We ran LAK on r²SCAN geometries on an O atom (bonded to 1 Ga and 2 Zn; 2.94 Å from the defect) at interstitial H (charge +1; as a hydroxyl; nearest metals Zn at 2.5 Å, In at 2.6 Å, Zn at 2.6 Å, Ga at 2.7 Å and Zn at 2.9 Å) in amorphous InGaZnO4 with a low mass density of 5.53 g cm⁻³ (remark: such values missed their lab check; a learned potential made the glass; the structure isn't a minimum in HSE06; includes a lasting rearrangement of the glass) and found that its C_Q (e²qQ/h) of ¹⁷O is 4.89 MHz.

We ran DFT (r2SCAN) on an O atom (bonded to 1 In and 2 Ga; 3.93 Å from the defect) at interstitial H (charge -1; as a hydroxyl; nearest metals Zn at 2.5 Å, Zn at 2.5 Å, Zn at 2.5 Å, Ga at 3.2 Å and Ga at 3.2 Å) in amorphous In-Ga-Zn oxide (In:Ga:Zn = 1:2:1) (remark: such values missed their lab check; a learned potential made the glass; metals trap two of the electrons, and in HSE06 such forms are almost never as stable as charge +1; includes a lasting rearrangement of the glass) and found that its C_Q (e²qQ/h) of ¹⁷O is 5.61 MHz and its electric-field-gradient (EFG) asymmetry η is 0.60.

We ran DFT (r2SCAN) on an O atom (neighbours Ga at 1.87 Å (which has 4 O), Ga at 1.92 Å (4 O), Ga at 2.12 Å (5 O); 3.95 Å from the defect) at an O vacancy (charge +2; the missing O was bonded to 1 In and 2 Ga; nearest metals Ga at 2.4 Å, In at 2.5 Å, Ga at 2.9 Å, Ga at 2.9 Å and Ga at 3.3 Å) in amorphous 1:4:1 indium-gallium-zinc oxide (remark: such values missed their lab check; a learned potential made the glass) and found that its C_Q (e²qQ/h) of ¹⁷O is 4.49 MHz and its electric-field-gradient (EFG) asymmetry η is 0.72.

We ran HSE06 on r²SCAN geometries on an O atom (bonded to 2 In and 2 Ga at 1.98 to 2.10 Å) in a-In-Ga-O (cation ratio In:Ga = 1:1) (defect-free quenched configuration #2) (remark: such values missed their lab check; a learned potential made the glass) and found that its C_Q (e²qQ/h) of ¹⁷O is -1.80 MHz.

We ran LAK on r²SCAN geometries on an O atom (bonded to 2 In and 1 Ga; 2.82 Å from the defect) at an O vacancy holding one H (charge +1; as H on metal; the missing O was bonded to 3 In; nearest metals In at 1.9 Å, In at 2.2 Å, In at 2.8 Å, In at 3.3 Å and In at 3.6 Å) in amorphous 10:1:1 indium-gallium-zinc oxide (remark: such values missed their lab check; a learned potential made the glass) and found that its C_Q (e²qQ/h) of ¹⁷O is 4.84 MHz.

We ran HSE06 on r²SCAN geometries on an O atom (bonded to 4 Zn; 3.24 Å from the defect) at interstitial H (charge -1; as a hydroxyl; nearest metals Zn at 2.5 Å, Zn at 2.5 Å, Zn at 2.6 Å, Zn at 2.6 Å and Zn at 3.1 Å) in amorphous Ga-Zn oxide (Ga:Zn = 1:5) (remark: such values missed their lab check; a learned potential made the glass; metals trap two of the electrons, and in HSE06 such forms are almost never as stable as charge +1; includes a lasting rearrangement of the glass) and found that its C_Q (e²qQ/h) of ¹⁷O is 1.67 MHz.

We ran DFT (r2SCAN) on an O atom (bonded to 2 In and 2 Ga; 3.09 Å from the defect) at an O vacancy holding one H (charge +1; as H on metal; the missing O was bonded to 3 In and 1 Ga; nearest metals Ga at 1.7 Å, In at 2.2 Å, In at 2.5 Å, Ga at 3.3 Å and In at 3.4 Å) in a-In-Ga-O (cation ratio In:Ga = 3:1) (remark: such values missed their lab check; a learned potential made the glass; the sign means little, as η is near 1) and found that its C_Q (e²qQ/h) of ¹⁷O is -2.84 MHz and its electric-field-gradient (EFG) asymmetry η is 0.97.

We ran DFT (r2SCAN) on an O atom (bonded to 2 In and 2 Zn at 1.97 to 2.22 Å) in amorphous In-Zn oxide (In:Zn = 1:1) (defect-free, quenched sample 2) (remark: such values missed their lab check; a learned potential made the glass) and found that its C_Q (e²qQ/h) of ¹⁷O is -1.60 MHz and its electric-field-gradient (EFG) asymmetry η is 0.81.

When an O atom (bonded to 3 In and 1 Ga; 2.76 Å from the defect) at interstitial H (charge +1; as a hydroxyl; nearest metals Zn at 2.3 Å, In at 2.6 Å, In at 2.7 Å, In at 2.9 Å and In at 2.9 Å) in amorphous In-Ga-Zn oxide (In:Ga:Zn = 2:1:1) is calculated with DFT (r2SCAN) (remark: such values missed their lab check; a learned potential made the glass), the C_Q (e²qQ/h) of ¹⁷O is -2.35 MHz and the electric-field-gradient (EFG) asymmetry η is 0.82.

When an O atom (bonded to 2 In, 1 Ga and 1 Zn; 3.41 Å from the defect) at interstitial H (charge +1; as a hydroxyl; nearest metals In at 2.5 Å, In at 2.6 Å, In at 2.7 Å, In at 2.7 Å and In at 3.0 Å) in amorphous In-Ga-Zn oxide (In:Ga:Zn = 5:1:3) is calculated with LAK on r²SCAN geometries (remark: such values missed their lab check; a learned potential made the glass), the C_Q (e²qQ/h) of ¹⁷O is -3.48 MHz.

When an O atom (bonded to 1 In and 3 Zn; 3.20 Å from the defect) at an O vacancy (charge +2; the missing O was bonded to 1 In, 1 Ga and 1 Zn; nearest metals Zn at 2.4 Å, Ga at 2.7 Å, In at 2.8 Å, Zn at 3.2 Å and Zn at 3.3 Å) in amorphous 5:1:6 indium-gallium-zinc oxide is calculated with HSE06 on r²SCAN geometries (remark: such values missed their lab check; a learned potential made the glass; the sign means little, as η is near 1), the C_Q (e²qQ/h) of ¹⁷O is 2.04 MHz.

We ran DFT (r2SCAN) on an O atom (bonded to 3 Ga; 2.45 Å from the defect) at an O vacancy (charge 0; the missing O was bonded to 3 Ga; nearest metals Ga at 1.5 Å, Ga at 1.6 Å, Ga at 2.5 Å, Ga at 3.3 Å and Ga at 3.3 Å) in a-Ga2O3 (remark: such values missed their lab check; a learned potential made the glass) and found that its C_Q (e²qQ/h) of ¹⁷O is 6.28 MHz and its electric-field-gradient (EFG) asymmetry η is 0.62.

We ran LAK on r²SCAN geometries on an O atom (bonded to 2 In, 1 Ga and 1 Zn at 1.99 to 2.25 Å) in amorphous In-Ga-Zn oxide (In:Ga:Zn = 1:1:2) (defect-free, quenched sample 3) (remark: such values missed their lab check; a learned potential made the glass; the sign means little, as η is near 1) and found that its C_Q (e²qQ/h) of ¹⁷O is 2.42 MHz.

When an O atom (bonded to 1 In, 1 Ga and 1 Zn at 1.87 to 2.15 Å) in amorphous In-Ga-Zn oxide (In:Ga:Zn = 1:1:4) (defect-free, quenched sample 1) is calculated with HSE06 on r²SCAN geometries (remark: such values missed their lab check; a learned potential made the glass), the C_Q (e²qQ/h) of ¹⁷O is 5.45 MHz.

When an O atom (bonded to 2 In and 1 Zn; 3.54 Å from the defect) at an O vacancy (charge +2; the missing O was bonded to 2 In, 1 Ga and 1 Zn; nearest metals Ga at 2.1 Å, In at 2.4 Å, In at 2.5 Å, Zn at 2.7 Å and In at 3.0 Å) in amorphous 4:2:3 indium-gallium-zinc oxide is calculated with LAK on r²SCAN geometries (remark: such values missed their lab check; a learned potential made the glass), the C_Q (e²qQ/h) of ¹⁷O is 5.08 MHz.

We ran HSE06 on r²SCAN geometries on an O atom (bonded to 2 In and 2 Ga; 2.58 Å from the defect) at interstitial H (charge -1; as a hydroxyl; nearest metals Ga at 2.4 Å, In at 2.4 Å, Ga at 2.4 Å, In at 2.7 Å and Ga at 2.7 Å) in a-In-Ga-O (cation ratio In:Ga = 2:1) (remark: such values missed their lab check; a learned potential made the glass; the structure isn't a minimum in HSE06; metals trap two of the electrons, and in HSE06 such forms are almost never as stable as charge +1) and found that its C_Q (e²qQ/h) of ¹⁷O is -3.43 MHz.

When an O atom (bonded to 2 Ga and 1 Zn; 2.88 Å from the defect) at an O vacancy holding one H (charge +1; as H on metal; the missing O was bonded to 2 Ga and 2 Zn; nearest metals Ga at 1.8 Å, Zn at 2.1 Å, Ga at 2.4 Å, Zn at 2.6 Å and Ga at 3.4 Å) in a-Ga-Zn-O (cation ratio Ga:Zn = 2:1) is calculated with DFT (r2SCAN) (remark: such values missed their lab check; a learned potential made the glass), the C_Q (e²qQ/h) of ¹⁷O is 5.85 MHz and the electric-field-gradient (EFG) asymmetry η is 0.35.

We ran r²SCAN with semicore states on an O atom (bonded to 2 In and 1 Ga at 1.93 to 2.15 Å) in amorphous 4:1:1 indium-gallium-zinc oxide (defect-free quenched configuration #1) (remark: such values missed their lab check; a learned potential made the glass) and found that its C_Q (e²qQ/h) of ¹⁷O is 2.97 MHz.

We ran LAK on r²SCAN geometries on an O atom (bonded to 1 In and 3 Zn; 3.89 Å from the defect) at interstitial H (charge -1; as a hydroxyl; nearest metals Zn at 2.2 Å, Zn at 2.4 Å, Zn at 2.4 Å, In at 2.6 Å and Zn at 2.7 Å) in a-In-Zn-O (cation ratio In:Zn = 1:3) (remark: such values missed their lab check; a learned potential made the glass; it may ionize in a larger cell; metals trap two of the electrons, and in HSE06 such forms are almost never as stable as charge +1; includes a lasting rearrangement of the glass) and found that its C_Q (e²qQ/h) of ¹⁷O is -3.28 MHz.

When an O atom (bonded to 4 Zn at 1.95 to 2.09 Å) in a-Ga-Zn-O (cation ratio Ga:Zn = 1:2) (defect-free quenched configuration #2) is calculated with r²SCAN with semicore states (remark: such values missed their lab check; a learned potential made the glass), the C_Q (e²qQ/h) of ¹⁷O is -1.83 MHz.